Simulation summary

Calculations on monoclinic Na<sub>2</sub>ZnCoF<sub>6</sub> [P2<sub>1</sub>/c, No. 14] with r²SCAN+U yield an elastic constant (C44) of 35.5 GPa, an elastic constant (C55) of 26.9 GPa, an elastic constant (C66) of 38.9 GPa, an elastic constant (C15) of 0.5 GPa, an elastic constant (C25) of 1.5 GPa and an elastic constant (C35) of -1.8 GPa.

Calculations on monoclinic Pt<sub>2</sub>TiS<sub>6</sub> [C2/m, No. 12] with r²SCAN+rVV10 yield an elastic constant (C46) of 4.3 GPa.

With r²SCAN+U, we obtain for monoclinic CoMn(PO<sub>4</sub>)<sub>2</sub> [P2<sub>1</sub>/m, No. 11] an elastic constant (C11) of 130 GPa, an elastic constant (C12) of 14.0 GPa, an elastic constant (C13) of 42.5 GPa, an elastic constant (C22) of 191 GPa, an elastic constant (C23) of 6.9 GPa and an elastic constant (C33) of 154 GPa.

Calculations on Sr2Mg3In2 [C2/m] with DFT (r2SCAN) yield an elastic constant (C44) of 23.6 GPa, an elastic constant (C55) of 12.2 GPa, an elastic constant (C66) of 24.1 GPa, an elastic constant (C15) of 1.6 GPa, an elastic constant (C25) of -6.2 GPa and an elastic constant (C35) of 5.9 GPa.